- WOs2Al (Fm-3m): PET-OMat-S (machine-learned potential) cell volume per atom 14.7 Å^3/atom
- Sr2BiTaO6 (Amm2): MACE-MPA-0 (machine-learned potential) K0 41 GPa